Calculations on the reaction [C2H5S]* + HfCl4 → Cl* + [C2H5S]HfCl3 at a full inhibitor layer of ethanethiol (bound by EtSH + OH* → C2H5S* + H2O; 3.3 per nm²), less one molecule per cell, on a-HfO2 slab with 6.7 surface OH per nm² (10 Pa gas pressure, 1.19 nm² cell) with transition-state theory on r2SCAN+rVV10 (remark: not checked against measurements; from a constrained structure, not a true saddle; in the adsorbed product the ligand only bridges to the surface; one patch of a glass that a learned potential made; the true top may be higher; with estimated vibrations) yield a log10 of the net turnover frequency in s⁻¹ at 150 °C, neglecting competing reactions of -5.6, a log10 of the net turnover frequency in s⁻¹ at 250 °C, neglecting competing reactions of -0.7 and a log10 of the net turnover frequency in s⁻¹ at 350 °C, neglecting competing reactions of 2.6.

With transition-state theory on rev-vdW-DF2//r2SCAN+rVV10, we obtain for the reaction HfCl4 → HfCl3* + Cl* at a full inhibitor layer of 1,3-diisopropylimidazol-2-ylidene (bound by IiPr → C9H15N2* + ½ H2; 1.3 per nm²), less one molecule per cell, on bare W(110) (1.48 nm² cell, gas at 10 Pa) (remark: not checked against measurements; from a constrained structure, not a true saddle; the product can fall back, so it assumes a further step that takes 1 s; with estimated vibrations) a log10 of the net turnover frequency in s⁻¹ at 150 °C, neglecting competing reactions of -4.7, a log10 of the net turnover frequency in s⁻¹ at 250 °C, neglecting competing reactions of -3.7 and a log10 of the net turnover frequency in s⁻¹ at 350 °C, neglecting competing reactions of -3.1.

With transition-state theory on rev-vdW-DF2//r2SCAN+rVV10, we obtain for the reaction MoCl5 → MoCl4* + Cl* at a full inhibitor layer of 1-hexyne (bound by BuCCH → C6H9* + ½ H2; 5.6 per nm²), less one molecule per cell, on clean TiN(100) (10 Pa gas pressure, 1.78 nm² cell) (remark: not checked against measurements; from a constrained structure, not a true saddle; other bonds change too; the adsorbed precursor is ionized, so this holds only at about one per cell; the inhibitors move aside, over an unknown barrier; the top may be a constrained point on the way into the layer; with estimated vibrations) a log10 of the net turnover frequency in s⁻¹ at 250 °C, neglecting competing reactions of 4.0, a log10 of the net turnover frequency in s⁻¹ at 400 °C, neglecting competing reactions of 3.2 and a log10 of the net turnover frequency in s⁻¹ at 550 °C, neglecting competing reactions of 2.5.

Calculations on the reaction O-H* + Ru(acac)2(CO)2 → O-Ru(acac)(CO)2* + Hacac (Ru(acac)2(CO)2 = bis(acetylacetonato)dicarbonylruthenium) on amorphous SiO2 with a methylated surface, used as a model of SiOCH, having 2.8 Si-CH3 and 1.4 OH per square nanometer (10 Pa gas pressure, 1.45 nm² cell) with transition-state theory on optB88-vdW//r2SCAN+rVV10 (remark: r2SCAN+rVV10 missed its lab check on sticking probabilities; one patch of a glass that a learned potential made; the product can fall back, so it assumes a further step that takes 1 s; the slab may have a lower form) yield a log10 of the net turnover frequency in s⁻¹ at 150 °C, neglecting competing reactions of -6.2, a log10 of the net turnover frequency in s⁻¹ at 250 °C, neglecting competing reactions of -6.7, a log10 of the net turnover frequency in s⁻¹ at 350 °C, neglecting competing reactions of -5.4 and a log10 of the net turnover frequency in s⁻¹ at 450 °C, neglecting competing reactions of -4.4.

With transition-state theory on optB88-vdW//r2SCAN+rVV10, we obtain for the reaction N-H* + RuO4 → N-RuO3(OH)* on β-Si3N4(0001) surface with OH and NH densities of 6.0 and 6.0 nm⁻², respectively (10 Pa gas pressure, 1.50 nm² cell) (remark: r2SCAN+rVV10 missed its lab check on sticking probabilities; a lower path may exist; the product can fall back, so it assumes a further step that takes 1 s; the slab has a lower form; with estimated vibrations) a log10 of the net turnover frequency in s⁻¹ at 150 °C, neglecting competing reactions of -28.0, a log10 of the net turnover frequency in s⁻¹ at 250 °C, neglecting competing reactions of -25.0, a log10 of the net turnover frequency in s⁻¹ at 350 °C, neglecting competing reactions of -23.0 and a log10 of the net turnover frequency in s⁻¹ at 450 °C, neglecting competing reactions of -21.5.

Calculations on the reaction O-[C4H12NSi]* + AlMe2(OiPr) → O-AlMe(OiPr)* + [C4H12NSi]Me (AlMe2(OiPr) = isopropoxodimethylaluminium) at a full inhibitor layer of bis(dimethylamino)dimethylsilane (bound by SiMe2(NMe2)2 + H* → SiC4H12N* + C2H7N; 1.8 per nm²) on amorphous Al2O3 with 7.2 OH per nm² (1.11 nm² cell, gas at 10 Pa) with transition-state theory on ωB97M-V//r2SCAN+rVV10 (remark: not checked against measurements; one patch of a glass that a learned potential made; the slab has a lower form; with estimated vibrations) yield a log10 of the net turnover frequency in s⁻¹ at 150 °C, neglecting competing reactions of -18.4, a log10 of the net turnover frequency in s⁻¹ at 250 °C, neglecting competing reactions of -12.4 and a log10 of the net turnover frequency in s⁻¹ at 350 °C, neglecting competing reactions of -9.7.

Calculations on the reaction MoO2Cl2 → MoO2Cl* + Cl* at a full inhibitor layer of hexamethyldisilazane (bound by SiMe3(NHSiMe3) → SiC3H10N* + SiC3H9*; 1.3 per nm²) on bare molybdenum(110) (10 Pa gas pressure, 1.54 nm² cell) with transition-state theory on optB88-vdW//r2SCAN+rVV10 (remark: not checked against measurements; an unconfirmed saddle; the adsorbed precursor is ionized, so this holds only at about one per cell; the inhibitors move aside, over an unknown barrier; with estimated vibrations) yield a log10 of the net turnover frequency in s⁻¹ at 250 °C, neglecting competing reactions of 4.2, a log10 of the net turnover frequency in s⁻¹ at 400 °C, neglecting competing reactions of 4.2 and a log10 of the net turnover frequency in s⁻¹ at 550 °C, neglecting competing reactions of 4.1.

Calculations on the reaction O-H* + MoO2Cl2 → O-MoO2Cl* + HCl at a full inhibitor layer of acetic acid (bound by AcOH + OH* → C2H3O2* + H2O; 4.1 per nm²), less one molecule per cell, on a-TiO2 slab with 4.1 surface OH per nm² (10 Pa gas pressure, 1.46 nm² cell) with transition-state theory on r2SCAN+rVV10 (remark: not checked against measurements; one patch of a glass that a learned potential made; with estimated vibrations) yield a log10 of the net turnover frequency in s⁻¹ at 250 °C, neglecting competing reactions of 1.8, a log10 of the net turnover frequency in s⁻¹ at 400 °C, neglecting competing reactions of 1.3 and a log10 of the net turnover frequency in s⁻¹ at 550 °C, neglecting competing reactions of 0.9.

Calculations on the reaction Hf(NMe2)4 → C8H23HfN4* + H* (by C-H scission; Hf(NMe2)4 = tetrakis(dimethylamido)hafnium) at a full inhibitor layer of 1,2,4-triazole (bound by triazole → C2H2N3* + ½ H2; 5.4 per nm²), less one molecule per cell, on bare Cu(111) (1.48 nm² cell, gas at 10 Pa) with transition-state theory on rev-vdW-DF2//r2SCAN+rVV10 (remark: not checked against measurements; assumes that the H is carried off; the inhibitors move aside, over an unknown barrier; with estimated vibrations) yield a log10 of the net turnover frequency in s⁻¹ at 150 °C, neglecting competing reactions of 2.2, a log10 of the net turnover frequency in s⁻¹ at 250 °C, neglecting competing reactions of 0.7 and a log10 of the net turnover frequency in s⁻¹ at 350 °C, neglecting competing reactions of -0.2.

With transition-state theory on optB88-vdW//r2SCAN+rVV10, we obtain for the reaction MoCl5 → MoCl4* + Cl* at a full inhibitor layer of trimethoxy(propyl)silane (bound by Si(nPr)(OMe)3 → SiC6H15O3* + ½ H2; 1.9 per nm²), less one molecule per cell, on bare ruthenium(0001) (10 Pa gas pressure, 1.57 nm² cell) (remark: not checked against measurements; other bonds change too; the product can fall back, so it assumes a further step that takes 1 s; with estimated vibrations) a log10 of the net turnover frequency in s⁻¹ at 250 °C, neglecting competing reactions of 4.0, a log10 of the net turnover frequency in s⁻¹ at 400 °C, neglecting competing reactions of 3.6 and a log10 of the net turnover frequency in s⁻¹ at 550 °C, neglecting competing reactions of 3.2.

Calculations on the reaction O-H* + HfCl4 → O-HfCl3* + HCl at a full inhibitor layer of butylphosphonic acid (bound by BuPO3H2 + OH* → PC4H10O3* + H2O; 4.5 per nm²), less one molecule per cell, on hydroxylated m-ZrO2(-111), bridging OH coverage 4.5 nm⁻² (10 Pa gas pressure, 1.33 nm² cell) with transition-state theory on r2SCAN+rVV10 (remark: not checked against measurements; from a constrained structure, not a true saddle; other bonds change too; the reference layer relaxed to a lower form; the separated products may be too high; the true top may be higher; with estimated vibrations) yield a log10 of the net turnover frequency in s⁻¹ at 150 °C, neglecting competing reactions of -3.0, a log10 of the net turnover frequency in s⁻¹ at 250 °C, neglecting competing reactions of -2.5 and a log10 of the net turnover frequency in s⁻¹ at 350 °C, neglecting competing reactions of -2.1.

With transition-state theory on optB88-vdW//r2SCAN+rVV10, we obtain for the reaction Si-H* + SiH3Cl → Si-Cl* + SiH4 on Si(100) (2×1) reconstructed surface with every dimer atom capped by one H (10 Pa gas pressure, 1.18 nm² cell) (remark: r2SCAN+rVV10 missed its lab check on sticking probabilities) a log10 of the net turnover frequency in s⁻¹ at 150 °C, neglecting competing reactions of -14.5, a log10 of the net turnover frequency in s⁻¹ at 250 °C, neglecting competing reactions of -11.4, a log10 of the net turnover frequency in s⁻¹ at 350 °C, neglecting competing reactions of -9.3 and a log10 of the net turnover frequency in s⁻¹ at 450 °C, neglecting competing reactions of -7.7.

With transition-state theory on optB88-vdW//r2SCAN+rVV10, we obtain for the reaction Hf(NMe2)4 → Hf(NMe2)3* + NMe2* (Hf(NMe2)4 = tetrakis(dimethylamido)hafnium) at a full inhibitor layer of bis(dimethylamino)dimethylsilane (bound by SiMe2(NMe2)2 → SiC4H12N* + C2H6N*; 1.3 per nm²), less one molecule per cell, on clean (001) surface of C54-TiSi2 (10 Pa gas pressure, 1.57 nm² cell) (remark: not checked against measurements; the product can fall back, so it assumes a further step that takes 1 s; the slab has a lower form; with estimated vibrations) a log10 of the net turnover frequency in s⁻¹ at 150 °C, neglecting competing reactions of -0.3, a log10 of the net turnover frequency in s⁻¹ at 250 °C, neglecting competing reactions of 0.0 and a log10 of the net turnover frequency in s⁻¹ at 350 °C, neglecting competing reactions of 0.2.

With transition-state theory on HSE06-D3(BJ)//r2SCAN+rVV10, we obtain for the reaction O-H* + HfCl4 → O-HfCl3* + HCl at a full inhibitor layer of (dimethylamino)trimethylsilane (bound by SiMe3(NMe2) + H* → SiC3H9* + C2H7N; 3.4 per nm²), less one molecule per cell, on a-InGaZnO4 slab with 6.9 surface OH per nm² (10 Pa gas pressure, 1.16 nm² cell) (remark: not checked against measurements; from a constrained structure, not a true saddle; one patch of a glass that a learned potential made; the rate leaves out the wait in a deeper state, so may be far too fast; the slab has a lower form; the top may be a constrained point on the way into the layer; with estimated vibrations) a log10 of the net turnover frequency in s⁻¹ at 150 °C, neglecting competing reactions of 2.9, a log10 of the net turnover frequency in s⁻¹ at 250 °C, neglecting competing reactions of 2.2 and a log10 of the net turnover frequency in s⁻¹ at 350 °C, neglecting competing reactions of 1.8.